Calculations on NbCoNiAl (P4/nmm) with r2SCAN meta-GGA (remark: doubtful) yield a max. atomic spin moment ms of 1.463 μ_B and a ΔE vs. F-43m order of -45.81 meV per atom.
With rVV10, we obtain for C12H16Cl2CuN4O2 (P-1, no. 2) a max. atomic spin moment ms of 0.538 μ_B.